First-principles data

When B at the coincidence interface of W(001) with TiN(001) (one solute atom per 0.80 nm², matched at 8:9 surface cells, rotated by 45°, TiN strained by -0.2% and -0.2%) is calculated with r²SCAN (remark: not checked against measurements; an idealized interface, with no sites tried inside the TiN), the free-surface segregation energy from an interstitial site in bulk W (negative if bound) (solute on the W fracture surface) is -4.18 eV. We ran r²SCAN on C at the Σ5 (310)[001] symmetric tilt grain boundary in bcc W (one solute atom per 0.79 nm²) (remark: not checked against measurements) and found that its free-surface segregation energy from an interstitial site in bulk W (negative if bound) (solute at its most stable site on either fracture surface) is -3.41 eV.